bulk HfF4 (C2/c), etch reaction HfF4(s) + 2 Hdmae(g) → HfF2(dmae)2(g) + 2 HF(g) (dmae = 2-dimethylaminoethoxide) / rev-vdW-DF2//r²SCAN+rVV10 (remark: only r2SCAN+rVV10 has a lab check's verdict) / overall reaction energy per atom removed: 1.77 eV
amorphous form of ZrF4, reaction Zr* + 4 F* + 2 Ga(NMe2)3(g) → Zr vacancy + ZrF2(NMe2)2(g) + 2 GaF(NMe2)2(g) at a top Zr atom (originally bonded to 6 F), 1.39 nm² surface cell / r²SCAN+rVV10 (remark: this method missed its lab check on which materials etch; one site of one small amorphous model) / overall reaction energy per atom removed: 3.82 eV
α-AlF3(01-12) with one extra AlF3 formula unit, reaction Al* + 3 F* + 2 H2O(g) → AlF(OH)2(g) + 2 HF(g) at the added Al atom (originally bonded to 5 F), 1.92 nm² surface cell / HSE06-D3(BJ)//r²SCAN+rVV10 (remark: r2SCAN+rVV10 missed its lab check on which materials etch) / overall reaction energy per atom removed: 4.08 eV